First-principles data

Compound; Symmetry; Case; experimental value; Theory; Result
Pr4Mn8GeSi3C4; Pmm2; (111) surface; -; DFT-r2SCAN; E_surf 1.58 J m⁻²
Al4Ge3; Fd-3m; -; -; DFT-r2SCAN; total magnetic moment per atom 0.00 μB/atom
CuMgO2; P4/mmm; -; -; r²SCAN+U; formation energy per atom -1.60 eV per atom
LiLaHf2N4; Cmcm; spin-paired calculation; -; DFT-r2SCAN; mean atomic volume 12.3 A^3/atom
CsKAg4Te2Se; C2/m; -; -; r²SCAN+rVV10; theoretical E_g 0.38 eV
dizirconium carbide (Zr2C); P-3m1; -; -; DFT-r2SCAN; theoretical E_g 0.00 eV
Fe4Ir; I4/m; -; -; DFT-r2SCAN; "highest magnetic moment on any atom 2.94 μB; saturation magnetisation μ_0M_s 2.25 T; abs(P(E_F)) 18 %; min(E_non-FM) − E_FM 115 meV per magnetic atom"
CrVSiO5; C2/c; -; -; DFT-r2SCAN; bulk modulus 203 GPa
calcium silicon nitride (CaSiN2); I-42d; -; -; DFT-r2SCAN; total magnetic moment per atom 0.00 μB/atom
(001)-oriented Sr2RhO5 surface; P212121; -; -; DFT-r2SCAN; E_surf 0.62 J m⁻²
ZnTa2N4; P-3m1; -; -; DFT-r2SCAN; "density ρ 8.64 g cm⁻³; energy above the convex hull of competing phases 232 meV/atom; atomization energy per atom 6.01 eV per atom"
hafnium(IV) oxide (HfO2); Pbcn; -; HfO2 (phase not stated): formation enthalpy = -271 kcal/mol, or -3.92 eV/atom (298 K); r²SCAN+U; formation energy per atom -3.87 eV per atom
Fe6CoIrPt; P-3m1; -; -; DFT-r2SCAN; mean atomic volume 12.7 A^3/atom
Ba2RuO6; Cm; -; -; DFT-r2SCAN; mean atomic volume 15.1 A^3/atom
Sb3S4; C2/m; -; -; r²SCAN+rVV10; formation energy per atom -0.22 eV per atom
Cu2Co3O4; I-42m; -; -; r²SCAN+U; mean atomic volume 12.1 A^3/atom